When CoSbF6 (P-1) is calculated with r2SCAN+U+rVV10, the mass density is 4.64 g/cm^3 and the formation energy with respect to competing phases is 43 meV per atom.